[r2SCAN+rVV10 with HSE06 band edges] R-3m RbTmS2(0001) on Fm-3m CaS(100) (remark: 4f levels left out): VBM of RbTmS2 relative to CaS = 2.91 eV, CBM of RbTmS2 relative to CaS = 2.70 eV
[r2SCAN+rVV10 with HSE06 band edges] tetragonal CuGaS2 (101) on top of cubic Na2Se (111): VBM of CuGaS2 relative to Na2Se = 0.320 eV, CBM of CuGaS2 relative to Na2Se = -0.443 eV
[r2SCAN+rVV10 with HSE06 band edges] spinel MgSc2S4 (110) on top of cubic Si (110): VBM of MgSc2S4 relative to Si = -1.87 eV, CBM of MgSc2S4 relative to Si = -0.377 eV
[r2SCAN+rVV10 with HSE06 band edges] trigonal SnSe2 (0001) on top of hexagonal MoSe2 (0001): VBM of SnSe2 relative to MoSe2 = -0.862 eV, CBM of SnSe2 relative to MoSe2 = -0.995 eV
[r2SCAN+rVV10 with HSE06 band edges] R-3m KPrS2(10-14) on P4/nmm Bi2OS2(001) (remark: 4f levels left out): VBM of KPrS2 relative to Bi2OS2 = -0.162 eV, CBM of KPrS2 relative to Bi2OS2 = 1.97 eV
[r2SCAN+rVV10 with HSE06 band edges] tetragonal BiOBr (001) on top of cubic Si (110), coincidence cell 3: VBM of BiOBr relative to Si = -2.38 eV, CBM of BiOBr relative to Si = -0.699 eV
[r2SCAN+rVV10 with HSE06 band edges] Pm-3m KMgF3(110) on Fd-3m Si(110), fit 4: VBM of KMgF3 relative to Si = -6.75 eV, CBM of KMgF3 relative to Si = 1.93 eV
[r2SCAN+rVV10 with HSE06 band edges] trigonal MgO2H2 (0001) on top of cubic InP (111)A, coincidence cell 2: VBM of MgO2H2 relative to InP = -2.86 eV, CBM of MgO2H2 relative to InP = 2.30 eV
[r2SCAN+rVV10 with HSE06 band edges] monoclinic SrBi2O4 (100) on top of half-Heusler YNiSb (110): VBM of SrBi2O4 relative to YNiSb = -2.86 eV, CBM of SrBi2O4 relative to YNiSb = 0.270 eV
[r2SCAN+rVV10 with HSE06 band edges] Immm Rb2PtS2(011) on F-43m BeSe(110), fit 2: VBM of Rb2PtS2 relative to BeSe = 2.36 eV, CBM of Rb2PtS2 relative to BeSe = 1.43 eV
[r2SCAN+rVV10 with HSE06 band edges] orthorhombic CaSnO3 (001) on top of orthorhombic Sb2S3 (100): VBM of CaSnO3 relative to Sb2S3 = -2.38 eV, CBM of CaSnO3 relative to Sb2S3 = 0.0442 eV
[r2SCAN+rVV10 with HSE06 band edges] rhombohedral RbTmO2 (10-14) on top of tetragonal CuGaS2 (110) (remark: 4f levels left out): VBM of RbTmO2 relative to CuGaS2 = -0.945 eV, CBM of RbTmO2 relative to CuGaS2 = 1.99 eV
[r2SCAN+rVV10 with HSE06 band edges] tetragonal SnO (001) on top of cubic CeO2 (110): VBM of SnO relative to CeO2 = 1.82 eV, CBM of SnO relative to CeO2 = -1.41 eV
[r2SCAN+rVV10 with HSE06 band edges] tetragonal ThOSe (001) on top of cubic SrTiO3 (100): VBM of ThOSe relative to SrTiO3 = 0.214 eV, CBM of ThOSe relative to SrTiO3 = -1.81 eV
[r2SCAN+rVV10 with HSE06 band edges] R-3m B(11-20) on F-43m GaAs(110): VBM of B relative to GaAs = 0.473 eV, CBM of B relative to GaAs = 1.22 eV
[r2SCAN+rVV10 with HSE06 band edges] I222 Ag2BaSnS4(001) on C2/c Ta2O5(111): VBM of Ag2BaSnS4 relative to Ta2O5 = 3.00 eV, CBM of Ag2BaSnS4 relative to Ta2O5 = -0.368 eV
[r2SCAN+rVV10 with HSE06 band edges] emplectite BiCuS2 (001) on top of trigonal AgScSe2 (10-12): VBM of BiCuS2 relative to AgScSe2 = -0.959 eV, CBM of BiCuS2 relative to AgScSe2 = -1.11 eV
[r2SCAN+rVV10 with HSE06 band edges] rhombohedral LaSb5O12 (10-14) on top of tetragonal CuGaS2 (110): VBM of LaSb5O12 relative to CuGaS2 = -0.890 eV, CBM of LaSb5O12 relative to CuGaS2 = 1.63 eV
[r2SCAN+rVV10 with HSE06 band edges] hexagonal BN (0001) on top of stannite-type Cu2CdSnTe4 (001): VBM of BN relative to Cu2CdSnTe4 = -1.72 eV, CBM of BN relative to Cu2CdSnTe4 = 3.28 eV
[r2SCAN+rVV10 with HSE06 band edges] sillenite-type Bi12GeO20 (100) on top of rhombohedral BaSiF6 (10-10): VBM of Bi12GeO20 relative to BaSiF6 = 3.41 eV, CBM of Bi12GeO20 relative to BaSiF6 = -3.54 eV
[r2SCAN+rVV10 with HSE06 band edges] orthorhombic SnS (100) on top of cubic Ge (111): VBM of SnS relative to Ge = -1.07 eV, CBM of SnS relative to Ge = -0.513 eV
[r2SCAN+rVV10 with HSE06 band edges] cubic Ar (111) on top of trigonal GaPO4 (0001): VBM of Ar relative to GaPO4 = -1.79 eV, CBM of Ar relative to GaPO4 = 1.91 eV
[r2SCAN+rVV10 with HSE06 band edges] I4/mmm Rb2HgO2(001) on Cmc21 HfGeTe4(010): VBM of Rb2HgO2 relative to HfGeTe4 = -0.141 eV, CBM of Rb2HgO2 relative to HfGeTe4 = 2.60 eV
[r2SCAN+rVV10 with HSE06 band edges] columbite-type CaNb2O6 (010) on top of trigonal SiO2 (10-10): VBM of CaNb2O6 relative to SiO2 = -0.152 eV, CBM of CaNb2O6 relative to SiO2 = -2.73 eV